Simulation summary

| crystal | symmetry | theory | p-type pinning level above the valence band edge [eV] | n-type doping limit (E_CBM − EF) [eV] |
|---|---|---|---|---|
| ordered Mg0.75Zn0.25O | P4/mmm | r2SCAN with HSE06 band edges | 0.21 | 1.05 |